First-principles data

Si: silicon with 4 H added, structure 863fb0
functional: PBEsol
energy from the start: -2.20 eV

HfO2: monoclinic HfO2 with 1 N and 1 Si added, and 1 O removed, in charge state +2, structure 9fcd82
functional: DFT-r2SCAN
energy from the start: -1.39 eV

TiN: the TiN(001) surface with 3 O added, structure 70cd46
functional: DFT-r2SCAN
energy from the start: -1.15 eV

Ru: the Ru(0001) surface with 1 C and 1 O added, structure 37baf0
functional: PBEsol
energy from the start: -1.16 eV

MoS2: monolayer MoS2 with 1 Ni and 3 O added, structure 7e9cc3
functional: PBEsol
energy from the start: -0.33 eV

SiC: 4H-SiC with 1 N and 1 H added, structure 61be7c
functional: PBEsol
energy from the start: -1.14 eV

GaN: GaN with 1 C and 1 O added, and 1 N removed, in charge state +2, structure 222d0b
functional: PBEsol
energy from the start: -1.31 eV

AlN: AlN with 1 Ge added, and 1 Al and 2 N removed, in charge state −1, structure 2dd49e
functional: PBEsol
energy from the start: -0.75 eV